Simulation summary

| formula | space group | theory | remark | result |
|---|---|---|---|---|
| Al$_5$AgY$_3$ | P$\bar{6}$2m, no. 189 | PET-MAD-S 1.6 (machine-learned potential) | - | elastic stiffness constant C$_{44}$ 62.92 GPa; ν$_{VRH}$ 0.232; v$_L$ (polycrystal) 5.493 km/s; transverse sound velocity v$_t$ of the polycrystalline aggregate 3.246 km/s; θ$_D$ from elastic constants 387.2 K |
| CuSc$_2$La | P4mm, no. 99 | SevenNet-l3i5 (machine-learned potential) | - | elastic stiffness constant C$_{44}$ 19.67 GPa; ν$_{VRH}$ 0.327; v$_L$ (polycrystal) 3.748 km/s; transverse sound velocity v$_t$ of the polycrystalline aggregate 1.902 km/s; θ$_D$ from elastic constants 218.7 K |
| Zr$_2$HfSiO$_8$ | P$\bar{4}$2m, no. 111 | MACE-MPA-0 (machine-learned potential) | - | elastic stiffness constant C$_{44}$ 69.96 GPa; ν$_{VRH}$ 0.344; v$_L$ (polycrystal) 7.270 km/s; transverse sound velocity v$_t$ of the polycrystalline aggregate 3.545 km/s; θ$_D$ from elastic constants 535.0 K |
| ZnCo$_4$Ti$_3$ | R$\bar{3}$m, no. 166 | MACE-MPA-0 (machine-learned potential) | - | elastic stiffness constant C$_{44}$ 54.78 GPa; ν$_{VRH}$ 0.338; v$_L$ (polycrystal) 5.993 km/s; transverse sound velocity v$_t$ of the polycrystalline aggregate 2.965 km/s; θ$_D$ from elastic constants 424.0 K |
| TiRu2Pt2Al3 | P4mm | MACE-MPA-0 (machine-learned potential) | - | elastic stiffness constant C$_{44}$ 94.04 GPa; ν$_{VRH}$ 0.337; v$_L$ (polycrystal) 5.355 km/s; transverse sound velocity v$_t$ of the polycrystalline aggregate 2.658 km/s; θ$_D$ from elastic constants 366.3 K |
| Al$_2$IrCu$_3$Ta$_2$ | P4mm, no. 99 | MACE-MPA-0 (machine-learned potential) | - | elastic stiffness constant C$_{44}$ 108.4 GPa; ν$_{VRH}$ 0.304; v$_L$ (polycrystal) 4.883 km/s; transverse sound velocity v$_t$ of the polycrystalline aggregate 2.593 km/s; θ$_D$ from elastic constants 356.6 K |
| Pt2AuCu | P4mm | PET-OMAD-S (machine-learned potential) | - | elastic stiffness constant C$_{44}$ 57.91 GPa; ν$_{VRH}$ 0.377; v$_L$ (polycrystal) 3.884 km/s; transverse sound velocity v$_t$ of the polycrystalline aggregate 1.727 km/s; θ$_D$ from elastic constants 237.6 K |
| TaHf$_3$CN$_3$ | P3m1, no. 156 | PET-OMat-S (machine-learned potential) | - | elastic stiffness constant C$_{44}$ 107.8 GPa; ν$_{VRH}$ 0.261; v$_L$ (polycrystal) 5.678 km/s; transverse sound velocity v$_t$ of the polycrystalline aggregate 3.231 km/s; θ$_D$ from elastic constants 472.1 K |
| Al$_2$GeTe | I$\bar{4}$2d, no. 122 | PET-OMAD-S (machine-learned potential) | - | elastic stiffness constant C$_{44}$ 34.17 GPa; ν$_{VRH}$ 0.284; v$_L$ (polycrystal) 4.673 km/s; transverse sound velocity v$_t$ of the polycrystalline aggregate 2.565 km/s; θ$_D$ from elastic constants 285.4 K |
| Cs2K2OI2 | I4/mmm | PBEsol | - | elastic stiffness constant C$_{44}$ 1.54 GPa; ν$_{VRH}$ 0.318 |
| Al$_2$LiSc$_3$ | P4/mmm, no. 123 | PBEsol | - | elastic stiffness constant C$_{44}$ 62.56 GPa; ν$_{VRH}$ 0.240; v$_L$ (polycrystal) 5.987 km/s; transverse sound velocity v$_t$ of the polycrystalline aggregate 3.500 km/s; θ$_D$ from elastic constants 429.8 K |
| BeHgGe2P4 | I-4 | MACE-MPA-0 (machine-learned potential) | - | elastic stiffness constant C$_{44}$ 41.11 GPa; ν$_{VRH}$ 0.310; v$_L$ (polycrystal) 4.845 km/s; transverse sound velocity v$_t$ of the polycrystalline aggregate 2.544 km/s; θ$_D$ from elastic constants 311.3 K |
| PdAuPtSn2 | P3m1 | PET-OMat-S (machine-learned potential) | - | elastic stiffness constant C$_{44}$ 6.43 GPa; ν$_{VRH}$ 0.443; v$_L$ (polycrystal) 3.228 km/s; transverse sound velocity v$_t$ of the polycrystalline aggregate 1.029 km/s; θ$_D$ from elastic constants 128.1 K |
| Ga$_2$In$_5$As$_7$ | I$\bar{4}$m2, no. 119 | PBEsol | - | elastic stiffness constant C$_{44}$ 38.45 GPa; ν$_{VRH}$ 0.285; Vickers hardness predicted by an empirical model 4.442 GPa; v$_L$ (polycrystal) 4.206 km/s; transverse sound velocity v$_t$ of the polycrystalline aggregate 2.307 km/s; θ$_D$ from elastic constants 256.6 K |
| AlZr$_4$AsN$_2$ | P$\bar{6}$m2, no. 187 | PET-MAD-S 1.6 (machine-learned potential) | - | elastic stiffness constant C$_{44}$ 128.8 GPa; ν$_{VRH}$ 0.220; v$_L$ (polycrystal) 6.586 km/s; transverse sound velocity v$_t$ of the polycrystalline aggregate 3.946 km/s; θ$_D$ from elastic constants 514.1 K |
| ZnHg2Te3 | I-4m2 | SOGGA | - | elastic stiffness constant C$_{44}$ 23.64 GPa; ν$_{VRH}$ 0.340; v$_L$ (polycrystal) 3.036 km/s; transverse sound velocity v$_t$ of the polycrystalline aggregate 1.495 km/s; θ$_D$ from elastic constants 157.7 K |
| BaPb3O4 | I4mm | MACE-MPA-0 (machine-learned potential) | doubtful: the cell is unstable against strain in DFT | elastic stiffness constant C$_{44}$ 5.88 GPa; ν$_{VRH}$ 0.370; v$_L$ (polycrystal) 2.356 km/s; transverse sound velocity v$_t$ of the polycrystalline aggregate 1.069 km/s; θ$_D$ from elastic constants 125.2 K |
| KH4WNS4 | I-4 | PET-MAD-S 1.6+D3(BJ) (machine-learned potential) | - | elastic stiffness constant C$_{44}$ 4.24 GPa; ν$_{VRH}$ 0.346 |
| AgTiHf | P4/nmm, no. 129 | MACE-MPA-0 (machine-learned potential) | - | elastic stiffness constant C$_{44}$ 51.79 GPa; ν$_{VRH}$ 0.349; v$_L$ (polycrystal) 3.997 km/s; transverse sound velocity v$_t$ of the polycrystalline aggregate 1.923 km/s; θ$_D$ from elastic constants 241.9 K |
| In2GaAlSb4 | I-4 | PBEsol | - | elastic stiffness constant C$_{44}$ 32.30 GPa; largest normal-mode wavenumber at the simulation cell's Brillouin-zone center 306.1 cm⁻¹; ν$_{VRH}$ 0.276; Vickers hardness predicted by an empirical model 3.792 GPa; v$_L$ (polycrystal) 3.892 km/s; transverse sound velocity v$_t$ of the polycrystalline aggregate 2.167 km/s |
| ordered AlAs$_{0.5}$Sb$_{0.5}$ | R3m, no. 160 | PET-MAD-S 1.6 (machine-learned potential) | - | elastic stiffness constant C$_{44}$ 29.46 GPa; ν$_{VRH}$ 0.266; Vickers hardness predicted by an empirical model 4.834 GPa; v$_L$ (polycrystal) 5.026 km/s; transverse sound velocity v$_t$ of the polycrystalline aggregate 2.837 km/s; θ$_D$ from elastic constants 316.5 K |
| NbNaO$_2$ | R3m, no. 160 | PET-OMat-S (machine-learned potential) | - | elastic stiffness constant C$_{44}$ 52.61 GPa; ν$_{VRH}$ 0.239; v$_L$ (polycrystal) 7.079 km/s; transverse sound velocity v$_t$ of the polycrystalline aggregate 4.147 km/s; θ$_D$ from elastic constants 608.5 K |
| ordered In$_{0.5}$Ga$_{0.5}$S$_{0.75}$Se$_{0.25}$ | P3m1, no. 156 | PET-MAD-S 1.6+D3(BJ) (machine-learned potential) | - | elastic stiffness constant C$_{44}$ 9.78 GPa; ν$_{VRH}$ 0.266 |
| Al$_4$NiGe | P4/mmm, no. 123 | PET-OMat-S (machine-learned potential) | - | elastic stiffness constant C$_{44}$ 31.05 GPa; ν$_{VRH}$ 0.316; v$_L$ (polycrystal) 5.806 km/s; transverse sound velocity v$_t$ of the polycrystalline aggregate 3.009 km/s; θ$_D$ from elastic constants 389.8 K |